Computed values

MgFeCo$_{2}$ [R3m]
functional: r²SCAN
B$_{0}$: 124 GPa

ScTi2VRu8Ge3As [P4/mmm]
functional: r²SCAN
B$_{0}$: 239 GPa

Li$_{8}$LuScTi$_{4}$Te$_{13}$ [P3m1]
functional: GGA-PBEsol
B$_{0}$: 37 GPa

Ba$_{2}$Sb [I4/mmm]
functional: r2SCAN+rVV10
B$_{0}$: 25 GPa

ScRhB [Pmma]
functional: r²SCAN
B$_{0}$: 181 GPa

wolframite-type ScTaO4 [P2/c]
functional: r²SCAN
B$_{0}$: 190 GPa

ZrTiN$_{2}$ [P4/mmm]
functional: r²SCAN
B$_{0}$: 272 GPa

Co2ZnSi [Fm-3m]
functional: r²SCAN
B$_{0}$: 214 GPa